Simulation summary

| Crystal | Space group | Case | Method | Remark | Result |
|---|---|---|---|---|---|
| Pt3Al | P4/mbm | W substituting for Pt (site 3 of 3), 1 in 24 | OFR2 | doubtful: it includes the strain energy of another functional's geometry | substitution energy E_sub 1.34 eV |
| VSeSN3Cl2 | P-1 | - | M05 | - | calculated band gap 2.42 eV |
| Co2AlGe | P4/mmm, no. 123 | point defect Al_Co (q = 0), 32-atom cell | HSEsol | - | N(E) within ~0.4 eV of E_F 0.278 states/eV per atom |
| Sc2HfIr9 | P4/mmm, no. 123 | point defect N_i (q = 0), 24-atom cell, from the pure elements | r2SCAN+D3(BJ) | - | defect formation energy 0.94 eV |
| TaV2Co5 | I4/mmm, no. 139 | (100)-oriented surface, 5.4 Å film | r²SCAN | doubtful | N(E) within ~0.2 eV of E_F 1.020 states/eV per atom; degree of spin polarisation around E_F 0.00 %; highest spin moment of any atom 1.667 μB |
| Ba4Te2PS7 | P1, no. 1 | far pair | r²SCAN | doubtful: the reference from which the result counts may be unsound | pair interaction energy (negative = attractive) -2.341 eV |
| CsMnAs | P4/nmm | Sb substituting for Mn, 1 in 8 | SOGGA11 | doubtful: it includes the strain energy of another functional's geometry | substitution energy E_sub 1.58 eV |
| Cs2NiP2S6 | P2_1/c, no. 14 | - | vdW-DF2 | - | highest spin moment of any atom 1.255 μB |
| Mo2AsS2 | P2_1/m, no. 11 | (010)-oriented surface, 4.7 Å film | HSE | - | N(E) within ~0.2 eV of E_F 0.275 states/eV per atom |
| Ta3Nb4Mn | P4/mmm, no. 123 | - | GGA-PBEsol | - | N(E) within ~0.2 eV of E_F 1.030 states/eV per atom |
| Ta2GaC MAX phase | P63/mmc | S substituting for C, 1 in 8 | HSE | - | N(E) within ~0.4 eV of E_F 0.326 states/eV per atom |
| TiS3 | P2_1/m, no. 11 | point defect Pt_S (site 1 of 3), 1 in 24 | HSE | doubtful: it includes the strain energy of another functional's geometry | substitution energy E_sub 0.86 eV |